Calculations on GaSnS2 (I4/mcm) with r²SCAN yield an incompressibility of 42 GPa.